{"formula": "hydroxylated (101) face of α-cristobalite SiO2 with 4.9 OH nm⁻² present as single silanols", "case": "band of the antisymmetric N-C stretch of CH2 bonded to C and N (mixed with the rock of CH3 bonded to C; one mode per cell) at the reacting site after the step O-H* + SiMe3(NEt2) → O-SiMe2(NEt2)* + CH4, cell area 1.6 nm²", "xc": "r2SCAN+rVV10", "remark": "such values missed their lab check in r2SCAN+rVV10; the product may have lower forms", "harmonic vibrational frequency [1/cm]": 1150}